| Crystal | Method | Remark | Si-C bond length in the transition state (breaking bond) [angstrom] | Magnitude of the TS imaginary frequency with the slab atoms held fixed [cm-1] | Q_ads^TS (Bader, net) [e] | ZPE correction to Ea,fwd [eV] |
|---|---|---|---|---|---|---|
| the reaction cyclo[CH(SiI)CHCHCHCH]* → (Cp)* + SiI* on Si-terminated hexagonal MoSi2(10-11) | rev-vdW-DF2 | the surface itself rearranges | 2.91 | 91 | -0.87 | -0.03 |
| cyclo[CH(SiCl2)CHCHCHCH]* → C5H5* + SiCl2* on the Si-terminated (011) surface of MnP-type RhSi (b < a < c) | rev-vdW-DF2 | - | 2.45 | 222 | -0.34 | -0.04 |
| surface step cyclo[CH(SiI)CHCHCHCH]* → (Cp)* + SiI* on the Si-terminated C54-TiSi2(111) surface | rev-vdW-DF2 | - | 3.06 | 28 | -0.75 | -0.03 |
| surface reaction Si(CH3)3_ads → Si(CH3)2_ads + CH3_ads over Mo(110) | rev-vdW-DF2 | - | 2.30 | 222 | -0.50 | -0.06 |
| reaction [CH3][N]1[Si]2[N]([CH3])[C]12[CH3]* → cyclo[C(CH3)N(CH3)SiN(CH3)]* on Ir(111) | rev-vdW-DF2 | an earlier saddle may be higher; further bonds break past the saddle | 2.80 | 191 | 0.38 | -0.02 |
| cyclo[CH(SiH)CHCHCHCH](ad) → C5H5(ad) + SiH(ad) reaction on the Si termination of TiSi(210) (unit cell with b < c < a) | rev-vdW-DF2 | - | 3.04 | 26 | -0.71 | -0.05 |
| surface reaction Si(CH3)2(OH)_ads → Si(CH3)(OH)_ads + CH3_ads over W(110) | rev-vdW-DF2 | - | 2.32 | 264 | -0.44 | -0.04 |
| surface reaction SiF(CH3)3_ads → SiF(CH3)2_ads + CH3_ads over Ru(0001) | rev-vdW-DF2 | - | 2.11 | 206 | -0.10 | -0.10 |
| the reaction cyclo[CH(SiCl)CHCHCHCH]* → (Cp)* + SiCl* on Si-terminated CoSi2(111) | rev-vdW-DF2 | - | 3.02 | 93 | -0.60 | -0.03 |
| surface reaction cyclo[CH(SiH2)CHCHCHCH](ads) → Cp(ads) + SiH2(ads) on Si-terminated IrSi(011) in the b < a < c setting | rev-vdW-DF2 | the saddle is mainly another motion than the bond's breaking | 1.94 | 76 | -0.27 | 0.00 |
| the reaction cyclo[CH(Si)CHCHCHCH]* → (Cp)* + Si* on Co/Si-terminated CoSi(100) | rev-vdW-DF2 | - | 2.46 | 54 | -0.39 | -0.03 |
| reaction Si(CH3)2(N(C(CH3)(NCH(CH3)2))(CH(CH3)2))* → Si(CH3)(N(C(CH3)(NCH(CH3)2))(CH(CH3)2))* + CH3* on Cu(111) | rev-vdW-DF2 | a lower path, on which other bonds change too, may exist; the barrier may be too low, as DFT didn't follow the whole path | 2.79 | 119 | -0.05 | -0.11 |
| fragmentation of the cyclic adsorbate CH(SiI3)CHCHCHCH into Cp and SiI3 adspecies on the nickel-terminated (100) facet of delta-Ni2Si in the b < a < c setting | rev-vdW-DF2 | - | 2.56 | 73 | -0.45 | -0.05 |
| cyclo[CH(SiH)CHCHCHCH]* ⟶ (Cp)* + SiH* on NiSi2(111) with Si termination | rev-vdW-DF2 | - | 2.52 | 97 | -0.39 | -0.03 |
| cyclo[CH(SiI2)CHCHCHCH]* ⟶ (Cp)* + SiI2* on Mo3Si(110) with Si termination | rev-vdW-DF2 | the barrier may be too low, as DFT didn't follow the whole path; the barrier may be far too high, as the path may not begin at the reactant's lowest pose | 2.56 | 142 | -1.07 | -0.04 |